First-principles data

Calculations on CoFeSe3 (Pmn21) with r2SCAN+rVV10 yield a maximum local moment m_max of 3.13 μ_B, a volume magnetization μ0M of 0.11 T and an absolute value of the spin polarization at EF of 47 %.
With r2SCAN, we obtain for TaN₂ (P6̄m2, #187) a maximum local moment m_max of 0.28 μ_B, a volume magnetization μ0M of 0.00 T, an absolute value of the spin polarization at EF of 0.00 % and a ferromagnetic stabilization energy relative to the lowest competing magnetic order of -59 meV per magnetic atom.